Computed values

At the r2SCAN level, cubic CaSb (space group Fm$\bar{3}$m, #225) shows a total magnetic moment per atom of 0.00 μB per atom.
According to r2SCAN, the (100) surface of Mg3ZnSe4 (space group Pmn21) has a surface energy γ of 0.47 J/m².
At the r2SCAN level, a hexagonal CrRu$_{3}$(10$\bar{1}$0) slab (space group P6$_{3}$/mmc, #194) shows a surface energy γ of 2.69 J/m².
According to r2SCAN+rVV10, tetragonal Al$_{4}$SnSb$_{2}$Te (space group I$\bar{4}$2m, #121) has an atomic volume of 29.6 Å3/atom.
According to r2SCAN, La5Ge3 (space group P63/mcm) has an atomic volume of 30.7 Å3/atom.
At the r2SCAN level, orthorhombic Sc$_{2}$GeAs (space group Cmcm, #63) shows an atomic volume of 19.9 Å3/atom.
At the HSE06 level, tetragonal AgBSe$_{2}$ (space group I$\bar{4}$2d, #122) shows a theoretical min. direct gap of 2.62 eV.
According to Ziman's formula (on r2SCAN's electron-phonon coupling, with PBEsol's spin-orbit correction), orthorhombic CaMgAu (space group Pnma, #62) has a temperature coefficient of the phonon-limited resistivity at room temperature (r2SCAN, with any spin-orbit correction) of 0.355 % per K.